Simulation summary

[r²SCAN] tetragonal Ta3W [P4/mmm], (104) slab: work function φ = 4.87 eV
[r²SCAN] monoclinic Co2CrSi2V [P21/m], (112) slab: work function φ = 4.64 eV